## Al4AuSc5 [No. 123], (101)-oriented surface, 9.9 Å film
r2SCAN+SOC results
remark: doubtful: it includes the strain energy of another functional's geometry
surface formation energy: 1.59 J m-2

## Ni2Co3Si5 [No. 123], (110)-oriented surface, 5.9 Å film
DFT-PBEsol results
surface formation energy: 1.01 J m-2

## Co2NiCu2 [R-3m], (10-11) surface, 8.5 Å film
EAM (force field) results
surface formation energy: 1.98 J m-2

## Pt4Mo5 [No. 139], (110)-oriented surface, 17.7 Å film
DFT (LDA) results
remark: doubtful: it includes the strain energy of another functional's geometry
surface formation energy: 2.81 J m-2

## NiPd2 [No. 139], (001)-oriented surface, 21.8 Å film
DFT (LDA) results
remark: doubtful: it includes the strain energy of another functional's geometry
surface formation energy: 2.01 J m-2

## MgZn2Se2Te [Imm2], (100) surface, 8.3 Å film
DFT-PBEsol results
surface formation energy: 0.34 J m-2

## AlAgMg2S4 [No. 121], (100)-oriented surface, 14.2 Å film
MACE-MPA-0 (machine-learned potential) results
surface formation energy: 0.83 J m-2

## BaSrMgAs2 [Cmc21], (100) surface, 9.0 Å film
r2SCAN+SOC results
remark: doubtful: it includes the strain energy of another functional's geometry
surface formation energy: 0.88 J m-2

## InRuLa3 [No. 194], (10-10)-oriented surface, 19.5 Å film
BLYP results
remark: doubtful: it includes the strain energy of another functional's geometry
surface formation energy: 0.48 J m-2

## CdS (cadmium sulfide) [No. 160], (11-20)-oriented surface, 4.1 Å film
DFT-PBEsol results
surface formation energy: 0.35 J m-2

## Y2Ge3N4O3 [No. 113], (100)-oriented surface, 7.8 Å film
HSEsol results
remark: doubtful: it includes the strain energy of another functional's geometry
surface formation energy: 2.11 J m-2

## Cu2PtFe [No. 99], (110)-oriented surface, 7.6 Å film
MACE-MPA-0 (machine-learned potential) results
surface formation energy: 1.67 J m-2

## NiTa2Si2 [No. 12], (100)-oriented surface, 8.3 Å film
DFT-PBEsol results
surface formation energy: 3.07 J m-2

## SrGeF6 (strontium hexafluorogermanate) [No. 225], (110)-oriented surface, 5.9 Å film
DFT (r2SCAN) results
surface formation energy: 0.52 J m-2

## NiMgP [No. 129], (100)-oriented surface, 9.4 Å film
DFT (LDA) results
remark: doubtful: it includes the strain energy of another functional's geometry
surface formation energy: 1.31 J m-2

## GaIn3NAs3 [No. 8], (010)-oriented surface, 10.1 Å film
hybrid DFT (HSE06) results
remark: doubtful: it includes the strain energy of another functional's geometry
surface formation energy: 0.39 J m-2

## AuPd5 [No. 12], (100)-oriented surface, 6.8 Å film
hybrid DFT (HSE06) results
remark: doubtful: it includes the strain energy of another functional's geometry
surface formation energy: 1.27 J m-2

## ilmenite-type magnesium metagermanate, (10-11)-oriented surface, 8.2 Å film
rigid-ion Morse (force field) results
surface formation energy: 1.93 J m-2

## InIr4Se8 [No. 216], (001)-oriented surface, 5.3 Å film
PET-MAD-S 1.6 (machine-learned potential) results
surface formation energy: 0.56 J m-2

## In2HgCu2S5 [No. 8], (010)-oriented surface, 5.9 Å film
MACE-MPA-0 (machine-learned potential) results
surface formation energy: 0.41 J m-2

## RhCa2N2 [No. 139], (001)-oriented surface, 12.2 Å film
hybrid DFT (HSE06) results
remark: doubtful: it includes the strain energy of another functional's geometry
surface formation energy: 0.81 J m-2

## TlSbTeO6 [P312], (11-20) surface, 5.3 Å film
SevenNet-0 (machine-learned potential) results
surface formation energy: 0.60 J m-2

## ZnNiPdSr [No. 160], (11-20)-oriented surface, 4.3 Å film
DFT (r2SCAN) results
surface formation energy: 1.10 J m-2

## BeCs4P2 [No. 166], (11-20)-oriented surface, 9.0 Å film
DFT (r2SCAN) results
surface formation energy: 0.28 J m-2

## ZnCd2Se3 [No. 156], (11-20)-oriented surface, 8.4 Å film
r2SCAN+rVV10 results
surface formation energy: 0.44 J m-2

## Na2CrO4 [I-42m], (100) surface, 11.0 Å film
hybrid DFT (HSE06) results
surface formation energy: 0.28 J m-2

## Ni3Pt2 [No. 139], (101)-oriented surface, 7.9 Å film
DFT (r2SCAN) results
surface formation energy: 2.17 J m-2

## In2GaAs2Sb [P-3m1], (10-10) surface, 13.6 Å film
DFT (LDA) results
remark: doubtful: it includes the strain energy of another functional's geometry
surface formation energy: 0.74 J m-2

## CoFeCaC2 [No. 119], (100)-oriented surface, 10.2 Å film
DFT (r2SCAN) results
surface formation energy: 2.16 J m-2

## Sn2Ag2Au3 [No. 12], (110)-oriented surface, 7.6 Å film
DFT (r2SCAN) results
remark: doubtful: it includes the strain energy of another functional's geometry
surface formation energy: 0.51 J m-2

## AuBa2N2 [No. 15], (010)-oriented surface, 4.3 Å film
r2SCAN+D4 results
surface formation energy: 0.62 J m-2

## TiMgN2 [No. 166], (10-10)-oriented surface, 3.5 Å film
DFT (r2SCAN) results
surface formation energy: 2.43 J m-2